DFT results

| compound | space group | functional | remark | result | lab value |
|---|---|---|---|---|---|
| LaCoAs₂ | #129 | WC | - | calculated band gap 0.00 eV | - |
| Pt₃Fe₂Co | #25 | DFT (PBEsol) | - | formation energy -0.08 eV/atom | - |
| Mn₂Co₃Ge | #164 | DFT (PBEsol) | - | crystal density 8.851 g/cc; average nearest-neighbor distance ⟨dNN⟩ 2.437 Å; cell length a 3.984 Å; c-axis length 4.904 Å; average of the 14 shortest interatomic distances from the Mn site 2.605 Å | - |
| trinickel aluminide | #139 | HISS | doubtful: it relaxed to a cell whose proportions differ from the given one's by over 8% | calculated band gap 0.00 eV | Ni3Al (phase not stated): band gap 0 eV (metallic, no gap) |